Crystal & Symmetry & System & Functional & Remark & Result \\
\hline
the aqueous cleavage of the Si-O bond of Si(OSiH3)2(CH3)-OSiH3 (a cluster model of a low-k organosilicate) by H2F3⁻ & - & 3 further explicit waters, etchant at 1 mol/L, associative path & ωB97M-V/C-PCM//B3LYP-D4 & this method missed its lab check & largest free energy barrier at 25 °C measured from the reactants or any preceding minimum 74.9 kJ mol⁻¹; decadic logarithm of the Eyring–Polanyi rate per bond in s⁻¹ at 25 °C with etchant at 1 mol dm⁻³ -0.3 \\
InGaZnO$_{4}$ in a low-density amorphous state at 4.75 g/cm³ & - & O atom (bonded to 1 In, 1 Ga and 1 Zn at 1.84 to 2.14 Å), quenched sample no. 1, free of defects & r2SCAN & such values missed their lab check; a learned potential made the glass & nuclear quadrupole coupling constant C_Q of ¹⁷O 4.14 MHz; η$_{Q}$ 0.18 \\
chlorine at the coincidence-lattice interface of rhodium (111) with the nitrogen-terminated (111) face of TiN & - & 1 solute per 1.00 nm², 16:13 surface unit cell match, twist angle 13.9°, TiN strain -0.4% and -0.4% & r2SCAN & not checked against measurements; an idealized interface, with no sites tried inside the TiN & solute segregation energy to the lowest-energy site from a substitutional site in bulk Rh (negative if bound) -1.48 eV \\
zinc-blende BP & F-43m & interstitial Fe & DD-RSH-CAM & a lower state may be missing; less sure for a partly filled d or f shell; a charge may not be stable; this method missed its lab check & (2+/+) charge transition level above the VBM 0.02 eV; (2+/+) charge transition level below the CBM 1.93 eV \\
ferroelectric orthorhombic HfO$_{2}$ & - & Ti$_\text{i}$ center & r2SCAN & the spin is unsure; a lower state may be missing & number of unpaired electrons in the +4 charge state 0.0; number of unpaired electrons in the +3 charge state 1; number of unpaired electrons in the +2 charge state 2; number of unpaired electrons in the +1 charge state 1; number of unpaired electrons in the 0 charge state 0.0; number of unpaired electrons in the -2 charge state 0.0 \\
alpha-cristobalite SiO$_{2}$ (101) surface, single silanol coverage 4.9 /nm² & - & reaction O-AlEt2* → O-AlHEt* + CH2=CH2 (β-hydride elimination; following O-H* + AlEt3 → O-AlEt2* + C2H6; the grafted Al is bonded to one O and one OH of the surface), A = 1.63 nm² per surface cell & rev-vdW-DF2//r2SCAN+rVV10 & not checked against measurements & forward reaction barrier, E$_{a}$,fwd 1.86 eV; E$_{b}$,rev referenced to the adsorbed products 0.52 eV \\
the gas-phase reaction SiMe2Cl2 + H2O → SiMeCl2(OH) + CH4 & - & - & transition-state theory on r2SCAN-D4//PBE0-D3(BJ) & not checked against measurements; the barrier from the reactants' complex may be much higher & log10 of the rate per molecule in s⁻¹ at a co-reactant partial pressure of 100 Pa and 200 °C -16.7; log10 of the rate per molecule in s⁻¹ at a co-reactant partial pressure of 100 Pa and 300 °C -13.4; log10 of the rate per molecule in s⁻¹ at a co-reactant partial pressure of 100 Pa and 400 °C -11.1 \\
HfAs$_{2}$ & Pnma & r2SCAN-optimized geometry with lattice parameters b < a < c & r2SCAN + Boltzmann transport with a constant mean free path & not checked against measurements & [ρ(B) − ρ(0)]/ρ(0) (orbital, B ⊥ J, mean of three axes, Bλ = 100 T nm) 3.6 %; [ρ(B) − ρ(0)]/ρ(0) (orbital, B ⊥ J, mean of three axes, Bλ = 1000 T nm) 100 %; three-axis-averaged longitudinal orbital magnetoresistance at Bλ = 100 T·nm 1.4 %; three-axis-averaged longitudinal orbital magnetoresistance at Bλ = 1000 T·nm 18 % \\
reaction IrCp(CO)2(g) + 23/2 N2O(g) → Ir(s) + 5 CO2(g) + 2 CO(g) + H2(g) + 23/2 N2(g) + 3/2 H2O(g) & - & - & CCSD(T) with measured sublimation enthalpies & - & change in enthalpy on reaction, ΔH, at 298 K -34.80 eV \\
Ru (0001), bare & - & reaction [C5H7O2]* + Ru(tmm)(CO)3 → [C5H7O2]Ru(tmm)(CO)2* + CO (Ru(tmm)(CO)3 = tricarbonyl(trimethylenemethane)ruthenium) at a full inhibitor layer of acetylacetone (enol) (bound by Hacac → C5H7O2* + ½ H2; 2.5 per nm²), less one molecule per cell,, A = 1.57 nm² per cell & optB88-vdW//r2SCAN+rVV10 & not checked against measurements; the top may be a constrained point on the way into the layer & transition-state level, with the zero of energy at the separated reactants 0.20 eV \\
breaking of the Ge-O bond in a cluster model of SiGe oxide, Ge(OH)$_{3}$-OSiH$_{3}$, on reaction with HF in the aqueous phase & - & associative attack at 1 molar etchant, with 3 more water molecules included explicitly & r2SCAN-D4/SMD//B3LYP-D4 & this method missed its lab check; the change with temperature is unreliable & decadic logarithm of the Eyring–Polanyi rate per bond in s⁻¹ at 80 °C with etchant at 1 mol dm⁻³ 7.4 \\
gas-phase dissociation In(CH2tBu)Cl2 → InCl2 + CH2tBu & - & - & r2SCAN-D4//ωB97X-D3(BJ) & not checked against measurements & energy required to break the bond at T = 0 K 2.38 eV \\
Hf(OMe)4 adsorbed on hydroxylated anatase TiO2(001), with 4.7 terminal OH per nm² & - & molecularly adsorbed at 0.78 per nm² & rev-vdW-DF2//r2SCAN+rVV10 & not checked against measurements; the real surface's reconstruction is left out; counts from the monomer, though the vapour can be largely dimers & E$_{slab}$+ads − E$_{slab}$ − E$_{ads}$,free -2.03 eV \\
MgO & - & N$_\text{O}$–V$_\text{Mg}$ center, energetically preferred configuration in each charge state & DD-r2SCAN & not checked against measurements & relaxation volume in charge state -2 with the Fermi level at the valence band maximum 7.2 Å³; V$_{rel}$ (q = -2, E$_{F}$ = CBM) -13.5 Å³ \\
SiCl adsorbed on IrSi(011) with Si termination (axes b < a < c) & - & in-plane cell area 1.57 nm² & r2SCAN+rVV10//rev-vdW-DF2 & not checked against measurements & average formation energy per adsorbate at a coverage of 0.6 nm⁻², relative to gas-phase SiH$_{4}$, HCl and H$_{2}$ -1.96 eV; average formation energy per adsorbate at a coverage of 2.5 nm⁻², relative to gas-phase SiH$_{4}$, HCl and H$_{2}$ -2.29 eV; average formation energy per adsorbate at a coverage of 3.8 nm⁻², relative to gas-phase SiH$_{4}$, HCl and H$_{2}$ -2.25 eV; average formation energy per adsorbate at a coverage of 5.1 nm⁻², relative to gas-phase SiH$_{4}$, HCl and H$_{2}$ -2.20 eV; average formation energy per adsorbate at a coverage of 5.7 nm⁻², relative to gas-phase SiH$_{4}$, HCl and H$_{2}$ -2.11 eV; average formation energy per adsorbate at a coverage of 6.4 nm⁻², relative to gas-phase SiH$_{4}$, HCl and H$_{2}$ -2.01 eV \\
gas-phase reaction OCHCHCO → CHCHO + CO & - & - & a collision-limit estimate on PBE0-D3(BJ) with Lindemann falloff & not checked against measurements; a species has a lower, rearranged form; the products need a change of spin & log10 of an upper bound on the rate constant in s⁻¹ at 300 °C, in 100 Pa of N$_{2}$ -14.2 \\